r2SCAN meta-GGA gives a hydrogen interstitial defect neighboring nitrogen at the selenium position in 2H-tungsten diselenide (2H polytype, at the measured lattice, charge 0, C3v symmetry, atom: the defect's H, with 1 N as neighbours) a largest wavenumber from the one-atom partial Hessian (rest of the lattice frozen) of 3343 cm-1, a middle principal Einstein frequency of the atom with the rest of the lattice held fixed of 880 cm-1 and a lowest principal Einstein frequency of the atom with the rest of the lattice held fixed of 874 cm-1.
HSE06 hybrid DFT gives F on O's site in hexagonal La2O3 (space group P-3m1) (charge 0, spin 1/2, on the O site with 6 La at a mean 2.73 Å, about C3v symmetry, nucleus: La with 7 O at 2.35 to 2.73 Å, 3.88 Å from the atom with the most spin, mean of 3 alike) (remark: hardly checked against measurements for such a metal; this charge is never the stable one; the defect's images may have set the spin's place; the orbital term is left out, and may be large; the isotropic part lacks core polarization) a principal ¹³⁹La hyperfine coupling of smallest magnitude of 2.05 MHz, an intermediate-magnitude principal value of the ¹³⁹La hyperfine tensor of 2.23 MHz and a largest-magnitude principal value of the ¹³⁹La hyperfine tensor of 2.33 MHz.
HSE06 on r2SCAN+rVV10 geometries gives Lu-doped wurtzite GaN with Lu on 8.33% of cation sites (Ga44Lu4N48 SQS (one configuration), (0001) film strained biaxially by +3%, homogeneous +P to -P or reverse switching through the layered hexagonal structure) a theoretical band gap (at the transition state) of 2.7 eV.
r2SCAN+rVV10 gives the reaction [C4H7O]* + Mo(PhEt)2 → [C4H7O]Mo(PhEt)* + PhEt (Mo(PhEt)2 = bis(ethylbenzene)molybdenum) at a full inhibitor layer of butanal (bound by butanal → C4H7O* + ½ H2; 5.9 per nm²), less one molecule per cell, on pristine Mo(110) (in-plane cell area 1.54 nm²) (remark: not checked against measurements) an overall reaction energy, separated reactants to separated products of 2.41 eV.
r2SCAN (VASP) gives Si_Al at the (111) intrinsic stacking fault in aluminum (space group Fm-3m) a ΔV_rel at a site remote from the fault plane of -2.3 Å^3.
ωB97M-V//r2SCAN+rVV10 gives the reaction O-H* + ZrCl4 → O-ZrCl3* + HCl (first ligand exchange) on hydroxylated α-Al2O3(0001) surface (15.3 bridging OH nm⁻²) (in-plane supercell area 1.37 nm²) (remark: r2SCAN+rVV10 missed its lab check on barriers; other bonds change too) a reverse activation barrier measured from the adsorbed final state of 0.81 eV.
rev-vdW-DF2//PBE0-D3(BJ) predicts that the gas-phase reaction TaH3Cp2 → TaH2Cp2 + H (remark: not checked against measurements) has an enthalpy change for the reaction at 298 K of 275.8 kJ/mol.
LAK + Boltzmann transport with a constant mean free path gives Pd3La7 (space group P63mc) (cell and coordinates from the r²SCAN meta-GGA) (remark: the same calculation in r2SCAN missed its lab check) an ordinary RH at 295 K (H ∥ a, low-field limit, negative if electron-like) of 3.27 ×10⁻¹⁰ m³/C, a RH (ordinary, B → 0, B ∥ c, T = 295 K, negative if electron-like) of -16.0 ×10⁻¹⁰ m³/C and an orientation-averaged normal Hall coefficient at 295 K (low field, negative for n-type conduction) of -3.15 ×10⁻¹⁰ m³/C.
transition-state theory on optB88-vdW//r2SCAN+rVV10 gives tetraisopropoxohafnium adsorbed on amorphous WO3 with 4.1 OH/nm² (model of the native oxide on W) (10 Pa gas pressure, 1.46 nm² cell) (remark: not checked against measurements; one patch of a glass that a learned potential made) a log10 of the fractional coverage of physisorbed or chemisorbed intact molecules in equilibrium with the gas at 250 °C, not counting reactions of 0.0.
r2SCAN meta-GGA predicts that a Zn atom (neighbours O at 1.90, 1.96 and 1.96 Å; nearest metal Zn at 2.69 Å; 2.03 Å from the defect) at an O vacancy (charge +1; the missing O was bonded to 4 Zn; nearest metals Zn at 1.8 Å, Zn at 1.9 Å, Zn at 2.0 Å, Zn at 2.5 Å and Zn at 3.2 Å) in amorphous In-Zn mixed oxide with a molar In-to-Zn ratio of 1:5 (remark: not checked against measurements; a learned potential made the glass; the isotropic part lacks core polarization; this form is never the stable one in HSE06) has an a_iso(⁶⁷Zn) of 95.0 MHz, a zinc-67 principal hyperfine parameter A of smallest magnitude of 88.0 MHz, an intermediate-magnitude principal value of the ⁶⁷Zn hyperfine tensor of 90.0 MHz and a principal ⁶⁷Zn hyperfine coupling constant of largest magnitude of 108 MHz.
DFT-LDA gives titanium-doped Hf0.5Zr0.5O2 in the polar Pca2_1 phase, Ti on 6.25% of cation sites (fully relaxed, one Hf15Zr15Ti2O64 SQS, uniform shift-across (SA) switching path through Pbcm, O passing through the cation planes) (remark: not checked against measurements) a ferroelectric switching barrier of 133.8 meV per formula unit, an energy of the switched state relative to the initial state, with the dopant sites unchanged of 0.1 meV per formula unit and a spontaneous polarisation along c, taken as half the switched charge of 67.0 μC/cm².
CCSD(T)//PBE0-D3(BJ) predicts that the gas-phase reaction YCp3(NCMe) → YCp3 + MeCN (NCMe: acetonitrile) (remark: not checked against measurements) has a bond-breaking enthalpy at 298 K of 63.8 kJ/mol.